r²SCAN gives MoWTl2O8 (Immm) an average distance from W to its 6 nearest neighbors of 1.946 Å.
r²SCAN predicts that YMo2W2Cu3O12 (C2/m) has an average distance from W to its 6 nearest neighbors of 1.947 Å and an average distance from Mo to its 6 nearest neighbors of 2.063 Å.
r²SCAN gives IrW3O8 (Immm) an average distance from W to its 6 nearest neighbors of 2.011 Å.
r²SCAN predicts that MgWSe4 (P2/c) has an average distance from W to its 6 nearest neighbors of 2.515 Å.
r²SCAN predicts that WSi3O8 (Immm) has an average distance from W to its 6 nearest neighbors of 1.973 Å.
r²SCAN gives VWAs8 (C2) an average distance from W to its 6 nearest neighbors of 2.532 Å and an average distance from V to its 6 nearest neighbors of 2.492 Å.
r2SCAN+D3(BJ) predicts that TaMoWReSe8 (Pmm2) has an average distance from W to its 6 nearest neighbors of 2.537 Å.